DFT-LDA run on B2NP [P3m1], uniaxial ε_[1-100] = +1%, ε⊥ = 0 finished: energy relative to the unstrained cell = 1.272 meV/atom, uniaxial stress, positive in tension = 4.656 GPa
DFT (PBE) run on Ba2ScTaO6 [Amm2], +1% uniaxial strain along [010], other dimensions held finished: energy relative to the unstrained cell = 0.880 meV/atom, uniaxial stress, positive in tension = 2.245 GPa
r2SCAN meta-GGA run on CdHgS2 [R3m], +2.4% biaxial strain parallel to (0001), zero out-of-plane strain finished: energy relative to the unstrained cell = 11.49 meV/atom, mean in-plane stress, positive in tension = 2.989 GPa
MACE-MPA-0 (machine-learned potential) run on Ni2Cu3 [C2/m], (001)-plane biaxial strain: -2% finished: energy relative to the unstrained cell = 6.620 meV/atom, mean in-plane stress, positive in tension = -4.828 GPa
rigid-ion Morse (force field) run on Sn3GeO8 [Pmmm], (001)-plane biaxial strain: -1.5% finished: energy relative to the unstrained cell = 9.719 meV/atom, mean in-plane stress, positive in tension = -9.415 GPa
PET-MAD-S 1.6 (machine-learned potential) run on V2W5N7 [Amm2], +1.5% shear deformation between [010] and [001] finished: energy relative to the unstrained cell = 0.974 meV/atom, shear stress = 2.265 GPa
PET-OMAD-S (machine-learned potential) run on 2H-CuGaO2 [P63/mmc], -1% biaxial strain in the (11-20) plane finished: energy relative to the unstrained cell = 2.654 meV/atom, mean in-plane stress, positive in tension = -3.952 GPa
DFT (PBE) run on SrPbHf2O6 [Pmm2], (001)-plane biaxial strain: +3% (remark: doubtful) finished: energy relative to the unstrained cell = 22.21 meV/atom
CHGNet 0.3.0+D3(BJ) (machine-learned potential) run on ZrSnSSe3 [P3m1], (0001)-plane biaxial strain: +1% finished: energy relative to the unstrained cell = 0.762 meV/atom, mean in-plane stress, positive in tension = 0.537 GPa
PET-MAD-S 1.6 (machine-learned potential) run on W3GeSi5 [Imm2], (001)-plane biaxial strain: -1.6% finished: energy relative to the unstrained cell = 10.10 meV/atom, mean in-plane stress, positive in tension = -7.769 GPa
DFT (PBEsol) run on In2AsP [P3m1], (0001)-plane biaxial strain: -1% finished: energy relative to the unstrained cell = 2.201 meV/atom, mean in-plane stress, positive in tension = -1.330 GPa
PET-MAD-S 1.6 (machine-learned potential) run on gamma-CuBr [F-43m], +1% biaxial strain in the (111) plane finished: energy relative to the unstrained cell = 1.154 meV/atom, mean in-plane stress, positive in tension = 0.780 GPa
PET-OMAD-S (machine-learned potential) run on PbSiGe2 [P3m1], +1.6% biaxial strain in the (0001) plane finished: energy relative to the unstrained cell = 4.154 meV/atom, mean in-plane stress, positive in tension = 1.547 GPa
PET-OMat-S (machine-learned potential) run on NaCl-type HoAs, (110)-plane biaxial strain: +1.5% (remark: not the ground state) finished: energy relative to the unstrained cell = 5.025 meV/atom, mean in-plane stress, positive in tension = 2.168 GPa
EAM (force field) run on Ti3W4 [Fmmm], uniaxial ε_[001] = +1.6%, ε⊥ = 0 finished: energy relative to the unstrained cell = 4.058 meV/atom, uniaxial stress, positive in tension = 4.763 GPa
PET-OMAD-S (machine-learned potential) run on Li8S3O [Pm-3m], (001)-plane biaxial strain: +2.25% finished: energy relative to the unstrained cell = 4.374 meV/atom, mean in-plane stress, positive in tension = 2.287 GPa
PET-OMAD-S+D3(BJ) (machine-learned potential) run on WMo2Si6 [C222], uniaxial strain ∥ [001]: -1.6% finished: energy relative to the unstrained cell = 3.516 meV/atom, uniaxial stress, positive in tension = -5.575 GPa
MEAM (force field) run on Pd3Cu [Cmmm], (001)-plane biaxial strain: -1.6% finished: energy relative to the unstrained cell = 5.038 meV/atom, mean in-plane stress, positive in tension = -3.636 GPa
SevenNet-0 (machine-learned potential) run on AlNbO4 [Pbcn], (001)-plane biaxial strain: +1.2% finished: energy relative to the unstrained cell = 3.232 meV/atom, mean in-plane stress, positive in tension = 4.105 GPa
PET-OMAD-S (machine-learned potential) run on MoO3, two-dimensional structure, -0.8% in-plane biaxial strain finished: energy relative to the unstrained cell = 1.132 meV/atom, mean in-plane stress, positive in tension = -1.325 N/m
SevenNet-l3i5 (machine-learned potential) run on InGaN2 [P3m1], (0001)-plane biaxial strain: -1% finished: energy relative to the unstrained cell = 2.525 meV/atom, mean in-plane stress, positive in tension = -2.959 GPa
SevenNet-0+D3(BJ) (machine-learned potential) run on 4H-SiC, +2.4% shear deformation between [11-20] and [1-100] finished: energy relative to the unstrained cell = 2.234 meV/atom, shear stress = 2.907 GPa
MACE-MPA-0 (machine-learned potential) run on PtNiAl2 [Pmn21], (100)-plane biaxial strain: +0.5% finished: energy relative to the unstrained cell = 0.326 meV/atom, mean in-plane stress, positive in tension = 0.730 GPa
PET-OMAD-S (machine-learned potential) run on LiMg14SbO16 [P4/mmm], (110)-plane biaxial strain: +1.5% finished: energy relative to the unstrained cell = 4.463 meV/atom, mean in-plane stress, positive in tension = 4.746 GPa